Simulation summary

bare monoclinic HfO2(001), surface Hf atom (bonded to 5 O, and to F of the adsorbate; 1.4 Å below the adsorbate-free surface's top heavy atom) beside intact adsorbed CHF3, coverage 0.95 per nm² by r2SCAN+rVV10 (remark: the surface is metastable, as it has a lower form; a bond of the surface opens) => d<sub>min</sub>(Hf–O) 1.96 angstrom, maximum bond distance r<sub>max</sub>(Hf–O) 2.25 angstrom, Hf–F bond length to the adsorbate 2.35 angstrom